| compound | system | method | remark | result |
|---|---|---|---|---|
| the reaction Cu(Cp)* → Cu* + (Cp)* on Al/Cu-terminated θ-CuAl2(101) | - | rev-vdW-DF2 | this method missed its lab check; the saddle has no imaginary mode on a rigid slab; the surface itself rearranges | activation barrier from the adsorbed reactant 0.26 eV |
| bond scission in SiH(CH₃)₃* to give SiH(CH₃)₂* and CH₃* on Mo(110) with a pre-existing (CH₃)₃CN adlayer of density 2.9 nm⁻² | surface cell area 1.75 nm² | optB88-vdW//rev-vdW-DF2 | the same calculation in rev-vdW-DF2 missed its lab check on clean surfaces' barriers; only an estimate, as no saddle converged | activation barrier from the adsorbed reactant 1.15 eV; energy of the transition state relative to the gas-phase reactant 0.61 eV |
| reaction Hf(N(CH3)2)4* → Hf(N(CH3)2)3* + N(CH3)2* on Si-terminated HfSi(210) (axes b < c < a) | - | rev-vdW-DF2 | this method missed its lab check | activation barrier from the adsorbed reactant 0.44 eV; energy of the transition state relative to the gas-phase reactant -2.36 eV |
| the reaction HfH(cyclo[CCHCHCHCH])Cl* → Hf(cyclo[CCHCHCHCH])Cl* + H* on Hf/N-terminated HfN(100) | - | optB88-vdW//rev-vdW-DF2 | the same calculation in rev-vdW-DF2 missed its lab check | activation barrier from the adsorbed reactant 1.08 eV |
| the reaction IrCl3* → IrCl2* + Cl* on Ir(111) precovered with 21.3 B per nm² | 1.03 nm² cell | r2SCAN+rVV10//rev-vdW-DF2 | the same calculation in rev-vdW-DF2 missed its lab check on clean surfaces' barriers; the surface itself rearranges; it may split as it lands; the barrier may be too high, as the path starts above the reactants' lowest state; the saddle has no imaginary mode on a rigid slab; the search may have missed a lower arrangement of the layer | activation barrier from the adsorbed reactant 0.41 eV |
| CH₃CH(CH₃)NCHCNCH(CH₃)CH₃* dissociation to CH₃CH(CH₃)NCHCNC(CH₃)CH₃* + H* on the CoSi₂(110) surface exposing both Co and Si | - | optB88-vdW//rev-vdW-DF2 | the same calculation in rev-vdW-DF2 missed its lab check | activation barrier from the adsorbed reactant 1.14 eV |
| reaction Ni(Me-amd)2* → Ni(CH3NC(CH3)NCH2)(Me-amd)* + H* on Al/Ni-terminated NiAl(110) precovered with 7.3 CH3 per nm² | 1.64 nm² cell, Me-amd: N,N'-dimethylacetamidinate | optB88-vdW//rev-vdW-DF2 | the same calculation in rev-vdW-DF2 missed its lab check on clean surfaces' barriers; the surface itself rearranges; a bond is so stretched that an adsorbate may be little more than its pieces; the layer rearranges into a higher form than its reference, and a lower one may exist; the barrier may be far too high, as the path may not begin at the reactant's lowest pose | activation barrier from the adsorbed reactant 1.64 eV |
| reaction Zr(C2H5)CpCl2* → ZrCpCl2* + C2H5* on Al-terminated D023-ZrAl3(110) | - | RPBE//rev-vdW-DF2 | a bond is so stretched that an adsorbate may be little more than its pieces; the top lies below the separated reactants or products | activation barrier from the adsorbed reactant -0.03 eV |
| SiH₃N(CH₃)₂(a) → SiH₂N(CH₃)₂(a) + H(a) on Si-terminated Mo₃Si(110) predosed to a coverage of 14.8 F atoms/nm² | surface cell area 1.35 nm² | RPBE//rev-vdW-DF2 | the surface itself rearranges; the layer rearranges into a lower form than its reference; an adsorbed state may be short-lived; it may split as it lands; counts from the reactant's rearranged layer; the top may be too high, as its layer is in a higher form than the reactant's; may include a further rebuilding of the surface; the saddle is mainly another motion than the bond's breaking; the reactant is unbound in this method, so this means little | activation barrier from the adsorbed reactant 1.17 eV |
| reaction Ru(EtCp)(dmpd)* → Ru(dmpd)* + (EtCp)* on Ru(10-15) precovered with 11.8 H per nm² | 1.69 nm² cell, dmpd: 2,4-dimethylpentadienyl | r2SCAN+rVV10//rev-vdW-DF2 | the same calculation in rev-vdW-DF2 missed its lab check on clean surfaces' barriers; the barrier may be far too high, as the path may not begin at the reactant's lowest pose; DFT didn't follow the whole path | activation barrier from the adsorbed reactant 1.81 eV; energy of the transition state relative to the gas-phase reactant -1.49 eV |
| reaction Ru(chd)(CO)3* → Ru(chd)(CO)2* + CO* on Al-terminated RuAl(100) precovered with 16.1 H per nm² | 1.61 nm² cell, chd: 1,3-cyclohexadiene | optB88-vdW//rev-vdW-DF2 | the same calculation in rev-vdW-DF2 missed its lab check on clean surfaces' barriers; the saddle has no imaginary mode on a rigid slab; the saddle is mainly another motion than the bond's breaking | activation barrier from the adsorbed reactant 0.51 eV; energy of the transition state relative to the gas-phase reactant -1.74 eV; energy of the transition state less that on the clean surface, both relative to the gas -0.68 eV |
| the reaction Ni(CH3C(CH2)CH3)Cl* → NiCl* + CH3C(CH2)CH3* on Al-terminated Ni2Al3(10-11) | - | r2SCAN+rVV10//rev-vdW-DF2 | the same calculation in rev-vdW-DF2 missed its lab check | activation barrier from the adsorbed reactant 0.85 eV |
| reaction Rh(MeCp)(chd)* → Rh(MeCp)* + chd* on Rh(111) precovered with 7.6 O per nm² | 1.57 nm² cell, chd: 1,3-cyclohexadiene | optB88-vdW//rev-vdW-DF2 | the same calculation in rev-vdW-DF2 missed its lab check on clean surfaces' barriers; includes a transfer of charge that depends on the cell, and is probably overstated; the layer has a lower arrangement that the search missed; the search may have missed a lower arrangement of the layer; DFT didn't follow the whole path | activation barrier from the adsorbed reactant 0.65 eV |
| reaction Rh(CH2CHCH2)(CO)2* → Rh(CH2CHCH2)(CO)* + CO* on Si-terminated MnP-type RhSi(011) (axes b < a < c) precovered with 7.6 CH3 per nm² | surface cell area 1.58 nm² | r2SCAN+rVV10//rev-vdW-DF2 | the same calculation in rev-vdW-DF2 missed its lab check on clean surfaces' barriers; the layer rearranges into a higher form than its reference, and a lower one may exist; the barrier may be far too high, as the path may not begin at the reactant's lowest pose; the search may have missed a lower arrangement of the layer | activation barrier from the adsorbed reactant 0.89 eV |
| elementary step Al(CH₃)₂Cl* → Al(CH₃)₂* + Cl* on RhAl(110) (Al/Rh termination, PF₃ precoverage 3.0 nm⁻²) | surface cell area 1.01 nm² | RPBE//rev-vdW-DF2 | the saddle has no imaginary mode on a rigid slab; the reactant is unbound in this method, so this means little | activation barrier from the adsorbed reactant 0.13 eV |
| the reaction Co(iPr-amd)2* → Co(CH3CH(CH2)NC(CH3)NCH(CH3)CH3)(iPr-amd)* + H* on Co/Si-terminated CoSi(100) precovered with 3.8 I per nm² | 1.56 nm² cell, iPr-amd: N,N'-diisopropylacetamidinate | rev-vdW-DF2 | this method missed its lab check on clean surfaces' barriers; the barrier may be too high, as the path starts above the reactants' lowest state; the search may have missed a lower arrangement of the layer | activation barrier from the adsorbed reactant 0.99 eV |
| reaction Ti(CH3)2Cp2* → Ti(CH3)2(Cp)* + (Cp)* on Si-terminated C54-TiSi2(111) precovered with 5.5 I per nm² | surface cell area 1.82 nm² | RPBE//rev-vdW-DF2 | the surface itself rearranges; DFT didn't follow the whole path; the reactant is unbound in this method, so this means little | activation barrier from the adsorbed reactant 2.07 eV |
| Cp–SiCl₂ bond breaking, cyclo[CH(SiCl₂)CHCHCHCH]* → (Cp)* + SiCl₂*, on Mo/Si-terminated tetragonal MoSi₂ (110) | - | rev-vdW-DF2 | this method missed its lab check | activation barrier from the adsorbed reactant 1.17 eV |
| reaction Ti(CH3)2(Cp)* → Ti(CH3)(Cp)* + CH3* on Si/Ti-terminated Ti5Si3(0001) | - | RPBE//rev-vdW-DF2 | the program warned about an electronic state; the barrier may be far too high, as the path may not begin at the reactant's lowest pose | activation barrier from the adsorbed reactant 0.49 eV |
| reaction Ni(CH2CHCH2)(Cp)* → Ni(cyclo[CCHCHCHCH])(CH2CHCH2)* + H* on Ni/Si-terminated NiSi(111) precovered with 4.3 I per nm² | surface cell area 1.16 nm² | optB88-vdW//rev-vdW-DF2 | the same calculation in rev-vdW-DF2 missed its lab check on clean surfaces' barriers; the layer rearranges into a higher form than its reference, and a lower one may exist; the barrier may be too high, as the path starts above the reactants' lowest state | activation barrier from the adsorbed reactant 0.99 eV |
| reaction Cu(hfac)2* → Cu(CF3C(O)CC(CF3)O)(hfac)* + H* on Al/Cu-terminated η2-CuAl(001) (axes b < c < a) | hfac: hexafluoroacetylacetonate | optB88-vdW//rev-vdW-DF2 | the same calculation in rev-vdW-DF2 missed its lab check; it probably has a faster way to split; only an estimate, as no saddle converged; further bonds break past the saddle | activation barrier from the adsorbed reactant 1.12 eV; energy of the transition state relative to the gas-phase reactant -4.61 eV |
| SiH₄(a) → SiH₃(a) + H(a) on Si-terminated TaSi₂(101̄2) predosed to a coverage of 7.9 Br atoms/nm² | surface cell area 1.53 nm² | optB88-vdW//rev-vdW-DF2 | the same calculation in rev-vdW-DF2 missed its lab check on clean surfaces' barriers; the surface itself rearranges; it may split as it lands; the layer has a lower arrangement that the search missed; the layer rearranges into a higher form than its reference, and a lower one may exist; may include a further rebuilding of the surface; getting through the layer probably has a higher barrier | activation barrier from the adsorbed reactant 1.58 eV |
| the reaction ZnF2* → ZnF* + F* on Pt(111) | - | optB88-vdW//rev-vdW-DF2 | the same calculation in rev-vdW-DF2 missed its lab check | activation barrier from the adsorbed reactant 0.31 eV; energy of the transition state relative to the gas-phase reactant -0.81 eV |
| SiHCl₃(a) → SiCl₃(a) + H(a) on Si-terminated NbSi₂(101̄2) predosed to a coverage of 5.2 I atoms/nm² | surface cell area 1.53 nm² | RPBE//rev-vdW-DF2 | the surface itself rearranges; the reactant is unbound in this method, so this means little | activation barrier from the adsorbed reactant 1.34 eV |
| Co(CO)(NO)* → Co(NO)* + CO* on O-precovered (11.0 nm⁻²) Al/Co-terminated CoAl(110) | surface cell area 0.91 nm² | r2SCAN+rVV10//rev-vdW-DF2 | the same calculation in rev-vdW-DF2 missed its lab check on clean surfaces' barriers; the surface itself rearranges; the energy of spin polarization is rev-vdW-DF2's; the program warned about an electronic state; the slab's lower magnetic state isn't used | activation barrier from the adsorbed reactant 0.79 eV |
| the reaction SiCl3CH3* → SiCl2CH3* + Cl* on Co(0001) | - | r2SCAN+rVV10//rev-vdW-DF2 | the same calculation in rev-vdW-DF2 missed its lab check; further bonds break past the saddle | activation barrier from the adsorbed reactant 0.70 eV; energy of the transition state relative to the gas-phase reactant 0.11 eV |
| reaction SiH₃N(CH₃)₂* → SiH₂N(CH₃)₂* + H* on Si-terminated NiSi₂(111) precovered with 7.8 CO per nm² | surface cell area 1.15 nm² | rev-vdW-DF2 | this method missed its lab check on clean surfaces' barriers; the surface itself rearranges; an adsorbed state may be short-lived; the layer has a lower arrangement that the search missed; the layer is metastable | activation barrier from the adsorbed reactant 0.82 eV |